| compound | system | method | remark | NQCC C_Q for ¹⁷O [MHz] | asymmetry η_Q of the quadrupole coupling tensor |
|---|---|---|---|---|---|
| amorphous InGaZnO4 of low density (5.24 g/cm³) | O atom (neighbours Ga at 1.86 Å (which has 3 O), Zn at 1.87 Å (4 O), In at 2.06 Å (6 O); 2.84 Å from the defect) at an O vacancy (charge 0; the missing O was bonded to 1 In, 1 Ga and 1 Zn; nearest metals Ga at 1.4 Å, Zn at 1.8 Å, In at 2.2 Å, Zn at 3.0 Å and In at 3.5 Å) | r2SCAN | such values missed their lab check; a learned potential made the glass | 5.36 | 0.48 |